Simulation summary

We ran DFT-LDA on neutral Ta_Nb in trigonal Ta2NbC3 in No. 164 (simulation box of 24 atoms) and found that its mean outward relaxation of the nearest neighbours around the defect is -0.010 Å and its displacement d_max of the most displaced host atom is 0.010 Å. When a neutral O vacancy (next to 2 Si) in GeSiN2O in Cm (30-atom cell) is calculated with DFT (PBEsol), the mean outward relaxation of the nearest neighbours around the defect is -0.236 Å and the displacement d_max of the most displaced host atom is 0.244 Å. When neutral Va_Al (site 2 of 3) in rhombohedral ordered Ga0.5Al1.5O3 in No. 146 (simulation box of 40 atoms) is calculated with DFT (PBEsol), the mean outward relaxation of the nearest neighbours around the defect is 0.177 Å and the displacement d_max of the most displaced host atom is 0.229 Å. When neutral Al_In (next to 4 P) in monoclinic In3Al3P4As2 in No. 8 (simulation box of 36 atoms) is calculated with DFT (PBEsol), the mean outward relaxation of the nearest neighbours around the defect is -0.136 Å and the displacement d_max of the most displaced host atom is 0.140 Å.